Calculated properties

## SrZn2Sb2 in P-3m1
PBEsol results
remark: without LO-TO splitting
top optical phonon: 171 cm⁻¹

## MoZrTiN3 in I4mm
PBEsol results
density: 7.375 g/cm³
mean distance to the nearest neighbour: 2.107 Å
lattice constant a: 3.088 Å
lattice constant c: 13.09 Å
mean distance from the Mo site to its 6 nearest neighbours: 2.195 Å

## magnesium silicide (Mg2Si) in Fm-3m, uniaxial strain ε = -1.5% along [001]
r²SCAN+rVV10 results
calculated band gap: 0.29 eV
lab value: unstrained Mg2Si (Fm-3m): band gap 0.8 eV (approximate value)

## Ca4SeS3 in Pm-3m
PBE results
hole mass (harmonic mean over directions): 0.466 m_e
energy of mixing from CaS and CaSe in the Fm-3m structure: 12.93 meV/atom

## K4ZnP2 in R-3m
PBEsol results
elastic constant C44: 5.19 GPa
Poisson's ratio (Hill average): 0.291
longitudinal speed of sound in a polycrystal: 3.874 km/s
transverse speed of sound in a polycrystal: 2.103 km/s
elastic Debye temperature: 217.1 K

## sphalerite (zinc sulfide)
PBEsol results
shear modulus (Hill average): 34.95 GPa
Young's modulus (Hill average): 91.42 GPa
elastic constant C11: 107.5 GPa
elastic constant C12: 65.25 GPa
elastic constant C44: 48.98 GPa
lab value: shear modulus 31.2 GPa (β), Young's modulus 74 GPa (polycrystal, CVD, treated at high temperature and pressure), C11 104.6 GPa (cubic, 293 K), C12 64.8 GPa (cubic (-43m), single crystal), C44 44.6 GPa (cubic)

## diplatinum silicide (Pt2Si) in I4/mmm, (001) plane strained biaxially by -0.5%
PBEsol results
density of states within about 0.2 eV of the Fermi level: 0.241 states/eV per atom
mean Fermi velocity: 10.82 10⁵ m/s
Drude plasma energy (mean over directions): 7.309 eV
Drude plasma energy (in the basal plane): 6.098 eV
Drude plasma energy (along c): 9.267 eV
resistivity times mean free path, ρλ (mean over directions): 10.80 10⁻¹⁶ Ω m²

## frankdicksonite (barium fluoride), uniaxial strain ε = +1.5% along [110]
LDA results
remark: doubtful
hole mass (harmonic mean over directions): 3.182 m_e

## ZrW3Al2C2 in P3m1
PET-OMat-S (machine-learned potential) results
remark: without LO-TO splitting
top optical phonon: 632 cm⁻¹

## YInN2 in R-3m
PBEsol results
bulk modulus: 172 GPa

## L12 Pd3Sn
PET-OMAD-S (machine-learned potential) results
shear modulus (Hill average): 63.54 GPa
Young's modulus (Hill average): 169.4 GPa
elastic constant C11: 235.3 GPa
elastic constant C12: 136.1 GPa
elastic constant C44: 75.03 GPa
Poisson's ratio (Hill average): 0.333

## SrGaGeH in P3m1, with the lattice vectors of BaGaGeH
LDA results
remark: doubtful: the gap is so narrow that the bands may be crossed or inverted
calculated smallest direct gap: 0.061 eV